amorphous Si3N4 slab with 4.3 F/nm² and 4.3 NH/nm² on its surface, surface N atom (bonded to H and 2 Si, and to B of the adsorbate; 0.8 Å below the adsorbate-free surface's top heavy atom) beside intact adsorbed BCl3, coverage 0.86 per nm²
functional: PBEsol ΔSCF on r2SCAN+rVV10 geometries
remark: its lab check passed, but had no case like this; one small patch, and a learned potential made the glass; the surface is metastable, as it has a lower form
core-level N 1s binding energy (from the vacuum level of the adsorbate-free surface, calibrated to one measured line): 404.25 eV
core-level N 1s binding-energy shift (relative to the substrate's own line): 1.32 eV

monoclinic HfO2 (-111) surface after fluorination (18.3 × 10¹⁴ F atoms/cm²), N atom (bonded to 2 C and Zr; one of 2 alike) of intact adsorbed Zr(NMe2)4, coverage 0.76 per nm²
functional: PBEsol ΔSCF on r2SCAN+rVV10 geometries
remark: its lab check passed, but had no case like this; the surface is metastable, as it has a lower form; a bond of the surface opens
core-level N 1s binding energy (from the vacuum level of the adsorbate-free surface, calibrated to one measured line): 404.51 eV

low-cristobalite SiO2 (101) facet terminated by single silanols at 4.9/nm², N atom (in a molecule with no bond to the surface; bonded to 2 H and N; accepting an H bond from O) of intact adsorbed tBuNHNH2, coverage 0.61 per nm²
functional: PBEsol ΔSCF on r2SCAN+rVV10 geometries
remark: its lab check passed, but had no case like this
core-level N 1s binding energy (from the vacuum level of the adsorbate-free surface, calibrated to one measured line): 406.18 eV